Calculated properties

formula & system & theory & remark & log10 of the gross forward rate per site in s⁻¹ at 250 °C, not corrected for the reverse reaction \\
\hline
amorphous HfO2 surface bearing 6.7 OH groups per nm² & reaction BuPO3H2 → PC4H10O3* + H* (BuPO3H2 = butylphosphonic acid), 10 Pa gas pressure, 1.19 nm² cell & transition-state theory on ωB97M-V//r2SCAN+rVV10 & r2SCAN+rVV10 missed its lab check on sticking probabilities; no saddle was found; one patch of a glass that a learned potential made & 4.3 \\
clean W(110) & reaction HfCl4 → HfCl3* + Cl* at a full inhibitor layer of methanethiol (bound by MeSH → CH3S* + ½ H2; 8.1 per nm²), 10 Pa gas pressure, 1.48 nm² cell & transition-state theory on optB88-vdW//r2SCAN+rVV10 & not checked against measurements; other bonds change too; the inhibitors move aside, over an unknown barrier; with estimated vibrations & 4.1 \\
amorphous Ta2O5 surface bearing 4.7 OH groups per nm² & reaction Ru(EtCp)(NC4H4) → RuC11H13N(H)* (in which the surface's O-H bond parts, with what it took from the surface in brackets; Ru(EtCp)(NC4H4) = (ethylcyclopentadienyl)(pyrrolyl)ruthenium), 10 Pa gas pressure, 1.27 nm² cell & transition-state theory on optB88-vdW//r2SCAN+rVV10 & r2SCAN+rVV10 missed its lab check on sticking probabilities; no saddle was found; one patch of a glass that a learned potential made; the path is probably at a poor site; the slab has a lower form & 4.2 \\
clean Ru(0001) & reaction Ru(tmm)(CO)3 → Ru(tmm)(CO)2* + CO* (Ru(tmm)(CO)3 = tricarbonyl(trimethylenemethane)ruthenium) at a full inhibitor layer of (dimethylamino)trimethylsilane (bound by SiMe3(NMe2) → SiC5H14N* + ½ H2; 1.9 per nm²), less one molecule per cell,, 10 Pa gas pressure, 1.57 nm² cell & transition-state theory on rev-vdW-DF2//r2SCAN+rVV10 & not checked against measurements; no saddle was found; the products lie above the transition state; with estimated vibrations & 4.2 \\